Computed values

rutile TiO2, (001) film strained 50% of the way to the lattice of MoO2, space group I-4, the ideal rutile cell's axes a ≤ b by PBEsol on r²SCAN+rVV10 geometries (remark: this method missed its lab check) → optical permittivity along a 6.62, optical permittivity along b 6.62, optical permittivity along c 8.51
anatase-type TiO2 containing 1 oxygen vacancy and 2 Ti-site Gd for every 8 formula units, most stable configuration found, fully relaxed cell, P1 symmetry, ideal anatase axes with a ≤ b by PBEsol (remark: the same calculation in PBEsol on the r2SCAN+rVV10 structure missed its lab check; the anatase cell is probably only metastable; the anatase cell is partly reconstructed) → optical permittivity along a 5.59, optical permittivity along b 5.21, optical permittivity along c 5.43
rutile TiO2 with 2 Al for Ti and 2 Ta for Ti in 8 formula units, lowest arrangement found, stress-free, space group Imma, the ideal rutile cell's axes a ≤ b by PBEsol on r²SCAN+rVV10 geometries (remark: this method missed its lab check) → optical permittivity along a 5.74, optical permittivity along b 5.74, optical permittivity along c 6.75
Ruddlesden–Popper (RP) compound Sr2HfO4, (001)-oriented film under 0% biaxial strain, space group P42/ncm, axes of the ideal Ruddlesden-Popper cell with a ≤ b by PBEsol (remark: the same calculation in PBEsol on the r2SCAN+rVV10 structure missed its lab check) → optical permittivity along a 4.09, optical permittivity along b 4.09, optical permittivity along c 4.07